Rh5Hf (Cmmm), (100)-plane biaxial strain: +3%, cell clamped out of plane
functional: r2SCAN meta-GGA
density of states within about 0.2 eV of the Fermi energy: 1.134 states/eV per atom
average in-plane stress (tensile positive): 14.00 GPa

Pd6FeHf (P4/mmm), (001) in-plane biaxial strain of -1.6%
functional: PBEsol+SOC
density of states within about 0.2 eV of the Fermi energy: 0.515 states/eV per atom
maximum site-projected spin moment: 3.326 Bohr magnetons
maximum absolute site-resolved orbital moment m_orb: 0.082 Bohr magnetons